Task: estimate the optB88-vdW//rev-vdW-DF2 result for the (CH$_3$)$_3$CNH$_2$ adsorbate on Mo(110) precovered with acetylacetonate (acac) at an areal density of 2.3 nm⁻² (1.75 nm² cell, acac: acetylacetonate) (remark: the same calculation in rev-vdW-DF2 missed its lab check on clean surfaces; the layer has a lower arrangement that the search missed; the clean surface's cell may differ in width).
Answer: E$_{ads}$ − E$_{ads}$(clean surface), positive if weaker 0.40 eV

Q: What does rev-vdW-DF2 give for SiHCl$_2$ adsorbate on the Si-terminated (011) surface of IrSi (axis setting b < a < c) precovered with 5.1 F atoms per nm² (in-plane cell area 1.57 nm²) (remark: this method missed its lab check on clean surfaces; an adsorbed state may be short-lived)?
A: The E$_{ads}$ − E$_{ads}$(clean surface), positive if weaker is 0.35 eV.

Q: What does RPBE//rev-vdW-DF2 give for the HCHO adsorbate on Ru(0001) precovered with acetylacetonate (acac) at an areal density of 2.5 nm⁻² (1.59 nm² cell, acac: acetylacetonate) (remark: the same calculation in rev-vdW-DF2 missed its lab check on clean surfaces; the clean surface's cell may differ in width)?
A: The E$_{ads}$ − E$_{ads}$(clean surface), positive if weaker is 0.40 eV.

Task: estimate the optB88-vdW//rev-vdW-DF2 result for Co(Me-amd)2 adsorbed on Co/Si-terminated CoSi(100) precovered with 14.1 Si per nm² (1.56 nm² cell, Me-amd: N,N'-dimethylacetamidinate) (remark: the same calculation in rev-vdW-DF2 missed its lab check on clean surfaces; the surface itself rearranges; the clean surface was searched harder than the layer).
Answer: E$_{ads}$ − E$_{ads}$(clean surface), positive if weaker 0.71 eV

Q: What does r²SCAN+rVV10//rev-vdW-DF2 give for SiH$_4$ adsorbed on I-precovered (6.7 nm⁻²) Si-terminated Mo$_3$Si(110) (in-plane cell area 1.35 nm²) (remark: the same calculation in rev-vdW-DF2 missed its lab check on clean surfaces; an adsorbed state may be short-lived; it binds differently on the clean surface)?
A: The E$_{ads}$ − E$_{ads}$(clean surface), positive if weaker is 1.32 eV.

Task: estimate the RPBE//rev-vdW-DF2 result for CH$_3$ on the hfac-covered Ir(211) surface (1.6 hfac nm⁻²) (1.82 nm² cell, hfac: hexafluoroacetylacetonate) (remark: the same calculation in rev-vdW-DF2 missed its lab check on clean surfaces; the clean surface's cell may differ in width).
Answer: E$_{ads}$ − E$_{ads}$(clean surface), positive if weaker 0.01 eV

Q: What does RPBE//rev-vdW-DF2 give for Rh(CH$_2$CHCH$_2$)$_3$ adsorbed on N-precovered Rh(111) with 3.8 N atoms per nm² (in-plane cell area 1.57 nm²) (remark: the same calculation in rev-vdW-DF2 missed its lab check on clean surfaces; it may split as it lands; it binds differently on the clean surface)?
A: The E$_{ads}$ − E$_{ads}$(clean surface), positive if weaker is -0.33 eV.

Q: What does rev-vdW-DF2 give for Cu(P(CH3)3)(acac) adsorbed on Al-terminated θ-CuAl2(001) precovered with 8.2 O per nm² (1.83 nm² cell, acac: acetylacetonate) (remark: this method missed its lab check on clean surfaces; the surface itself rearranges; the layer rearranges into a lower form than its reference; it may split as it lands; a bond is so stretched that an adsorbate may be little more than its pieces; the search may have missed a lower arrangement of the layer; it binds differently on the clean surface)?
A: The E$_{ads}$ − E$_{ads}$(clean surface), positive if weaker is 0.10 eV.

Task: estimate the rev-vdW-DF2 result for SiHCl$_3$ on Si-terminated TaSi$_2$(10$\bar{1}$2) with 3.9 preadsorbed N(CH$_3$)$_2$ per nm² (in-plane cell area 1.53 nm²) (remark: this method missed its lab check on clean surfaces; an adsorbed state may be short-lived).
Answer: E$_{ads}$ − E$_{ads}$(clean surface), positive if weaker 0.06 eV

Q: What does optB88-vdW//rev-vdW-DF2 give for SiH$_3$SiH$_2$SiH$_2$ on Si-terminated CoSi$_2$(111) with 3.6 preadsorbed CO per nm² (in-plane cell area 1.12 nm²) (remark: the same calculation in rev-vdW-DF2 missed its lab check on clean surfaces; a pose with a barely broken bond is lower; an adsorbed state may be short-lived)?
A: The E$_{ads}$ − E$_{ads}$(clean surface), positive if weaker is 0.27 eV.

Q: What does RPBE//rev-vdW-DF2 give for NiCp(NO) adsorbed on Ni-terminated δ-Ni2Si(100) (axes b < a < c) precovered with 4.8 I per nm² (in-plane cell area 1.05 nm²) (remark: the same calculation in rev-vdW-DF2 missed its lab check on clean surfaces; an adsorbate's ring lies on the surface, and has nearly left its metal; it binds differently on the clean surface)?
A: The E$_{ads}$ − E$_{ads}$(clean surface), positive if weaker is 2.04 eV.

Q: What does RPBE//rev-vdW-DF2 give for Ti(N(CH3)2)3Cp adsorbed on Si-terminated C54-TiSi2(111) precovered with 8.8 Cl per nm² (in-plane cell area 1.82 nm²) (remark: the same calculation in rev-vdW-DF2 missed its lab check on clean surfaces; may include a further rebuilding of the surface; it binds differently on the clean surface)?
A: The E$_{ads}$ − E$_{ads}$(clean surface), positive if weaker is -0.11 eV.

Task: estimate the optB88-vdW//rev-vdW-DF2 result for RhCl3(ads) on (Al,Rh)-terminated RhAl(110) with Cl preadsorbed at 5.9 nm⁻² (1.01 nm² surface supercell) (remark: the same calculation in rev-vdW-DF2 missed its lab check on clean surfaces; an adsorbed state may be short-lived; it may split as it lands).
Answer: E$_{ads}$ − E$_{ads}$(clean surface), positive if weaker 1.43 eV

Q: What does rev-vdW-DF2 give for H2 adsorbed on Si-terminated PtSi(011) (axes b < a < c) precovered with 5.1 CH3 per nm² (in-plane cell area 1.58 nm²) (remark: this method missed its lab check on clean surfaces; an adsorbed state may be short-lived)?
A: The E$_{ads}$ − E$_{ads}$(clean surface), positive if weaker is 0.01 eV.

Task: estimate the RPBE//rev-vdW-DF2 result for AlH(CH$_3$)$_2$* on Al/Ir-terminated IrAl(110) precovered with 7.8 CH$_3$/nm² (in-plane cell area 1.02 nm²) (remark: the same calculation in rev-vdW-DF2 missed its lab check on clean surfaces; an adsorbed state may be short-lived; a bond is so stretched that an adsorbate may be little more than its pieces; it may split as it lands; it binds differently on the clean surface).
Answer: E$_{ads}$ − E$_{ads}$(clean surface), positive if weaker 2.31 eV

Task: estimate the optB88-vdW//rev-vdW-DF2 result for SiHCl$_2$ at Si-terminated MoSi$_2$(112) (tetragonal polymorph) precovered by 2.4 (CH$_3$)$_3$CN per nm² (in-plane cell area 1.65 nm²) (remark: the same calculation in rev-vdW-DF2 missed its lab check on clean surfaces; the layer rearranges into a higher form than its reference, and a lower one may exist; an adsorbed state may be short-lived; the clean surface's cell may differ in width).
Answer: E$_{ads}$ − E$_{ads}$(clean surface), positive if weaker 0.45 eV

Task: estimate the rev-vdW-DF2 result for AlH(CH$_3$) on Al/Ni-terminated NiAl(110) with preadsorbed Cp (3.7 nm⁻²) (in-plane cell area 1.64 nm²) (remark: this method missed its lab check on clean surfaces; the clean surface's cell may differ in width).
Answer: E$_{ads}$ − E$_{ads}$(clean surface), positive if weaker 0.55 eV

Q: What does RPBE//rev-vdW-DF2 give for cyclo[C(CHCH3)CHCHCHCH] adsorbed on Ru/Si-terminated CsCl-type RuSi(110) precovered with 12.3 Si per nm² (in-plane cell area 0.97 nm²) (remark: the same calculation in rev-vdW-DF2 missed its lab check on clean surfaces; the clean surface was searched harder than the layer)?
A: The E$_{ads}$ − E$_{ads}$(clean surface), positive if weaker is 0.00 eV.

Q: What does RPBE//rev-vdW-DF2 give for AlH3(N(CH3)3) adsorbed on Al-terminated Al3Ta(110) precovered with 5.7 I per nm² (in-plane cell area 1.4 nm²) (remark: the same calculation in rev-vdW-DF2 missed its lab check on clean surfaces; the layer rearranges into a higher form than its reference, and a lower one may exist; an adsorbed state may be short-lived; it binds differently on the clean surface)?
A: The E$_{ads}$ − E$_{ads}$(clean surface), positive if weaker is 0.48 eV.

Q: What does r²SCAN+rVV10//rev-vdW-DF2 give for SiH3N(CH3)2 adsorbed on Si-terminated MnP-type RhSi(011) (axes b < a < c) precovered with 10.1 F per nm² (1.58 nm² cell) (remark: the same calculation in rev-vdW-DF2 missed its lab check on clean surfaces; the surface itself rearranges; the layer rearranges into a lower form than its reference; it may split as it lands; an adsorbed state may be short-lived; the layer has a lower arrangement that the search missed; may include a further rebuilding of the surface; it binds differently on the clean surface)?
A: The E$_{ads}$ − E$_{ads}$(clean surface), positive if weaker is 0.96 eV.

Task: estimate the r²SCAN+rVV10//rev-vdW-DF2 result for ScCp2Cl adsorbed on Al/Sc-terminated Al3Sc(111) precovered with 5.4 C2H5 per nm² (in-plane cell area 2.03 nm²) (remark: the same calculation in rev-vdW-DF2 missed its lab check on clean surfaces; it binds differently on the clean surface).
Answer: E$_{ads}$ − E$_{ads}$(clean surface), positive if weaker 0.64 eV

Q: What does r²SCAN+rVV10//rev-vdW-DF2 give for TiF$_4$ adsorbed on F-precovered (15.0 nm⁻²) Al-terminated Al$_3$Ti(110) (in-plane cell area 1.4 nm²) (remark: the same calculation in rev-vdW-DF2 missed its lab check on clean surfaces; the surface itself rearranges; an adsorbed state may be short-lived; the layer has a lower arrangement that the search missed; may include a further rebuilding of the surface; it binds differently on the clean surface)?
A: The E$_{ads}$ − E$_{ads}$(clean surface), positive if weaker is 2.21 eV.

Task: estimate the r²SCAN+rVV10//rev-vdW-DF2 result for atomic H adsorbed on Al-terminated RuAl(100) precovered with 3.1 (Cp) per nm² (in-plane cell area 1.61 nm²) (remark: the same calculation in rev-vdW-DF2 missed its lab check on clean surfaces; the clean surface's cell may differ in width).
Answer: E$_{ads}$ − E$_{ads}$(clean surface), positive if weaker -0.15 eV

Task: estimate the RPBE//rev-vdW-DF2 result for Ni(CH$_2$CHCH$_2$)$_2$* on Ni/Si-terminated NiSi(111) precovered with 5.2 CH$_3$/nm² (in-plane cell area 1.16 nm²) (remark: the same calculation in rev-vdW-DF2 missed its lab check on clean surfaces; it binds differently on the clean surface).
Answer: E$_{ads}$ − E$_{ads}$(clean surface), positive if weaker 2.13 eV